Boltzmann equation in PBEsol gives tantalum borate (I4₁/amd, #141) (temperature: 300) a mean lattice thermal conductivity at 300 K by the Boltzmann equation in PBEsol of 46.16 W/(m K), a lattice thermal conductivity in its worst direction at 300 K by the Boltzmann equation in PBEsol of 43.18 W/(m K), a ratio of the best direction's lattice thermal conductivity to the worst's at 300 K by the Boltzmann equation in PBEsol of 1.21, a mean width of the phonons, as a share of their frequency, at 300 K by the Boltzmann equation in PBEsol of 0.69 % and a share of the lattice thermal conductivity that is tunnelling between modes at 300 K by the Boltzmann equation in PBEsol of 0.77 %.